## monoclinic potassium aluminum tungsten oxide KAlWO5 (C2/c)
DFT-r2SCAN results
hole effective mass perpendicular to the bc plane: 3.0 m0
effective hole mass parallel to b: 5.4 m0
c-axis hole mass m_h,c: 6.6 m0

## monoclinic calcium yttrium sulfide Ca3Y4S8 (C2/m)
DFT-r2SCAN results
reflectance dip wavelength: 670 nm
R at the reflectance dip: 3 %